DFT results

| Formula | Symmetry | System | Functional | Result |
|---|---|---|---|---|
| rhombohedral ZnFe6O7 | R-3 | double counting: following, kelvin: 600 | PBEsol+DMFT at 600 K, paramagnetic | DMFT gap in the paramagnetic phase 2.0 eV; largest PM-state long-lived site magnetic moment along one axis calculated with DMFT 3.9 μB; largest single-axis instantaneous local moment from dynamical mean-field theory 3.87 μB |
| tetragonal AcTe3S | P4/nmm | - | vdW-DF-cx | magnetic moment 0.0 μ_B/atom |
| monoclinic Li5VO2F4 | C2/m | - | r2SCAN+U | heat of formation -2.9 eV/atom |
| perovskite SrHfS3 | - | - | r²SCAN | mass per unit volume 5.28 g/cm^3; decomposition energy (negative if stable) -21 meV atom⁻¹; E_coh per atom 5.50 eV/atom |